DFT results

Cu2 La1 Ni3 [P6/mmm] ((0001) in-plane biaxial strain of +2.4%, no out-of-plane cell relaxation) was studied in r²SCAN+SOC, where its density of states within about 0.2 eV of the Fermi level equals 0.573 states/eV per atom, its energy relative to the unstrained cell equals 14.95 meV/atom and its mean in-plane stress, positive in tension equals 6.500 GPa.
Within LDA+SOC, TaW2Mo5 [I4/mmm] is found to have a density of states within about 0.2 eV of the Fermi level of 0.508 states/eV per atom.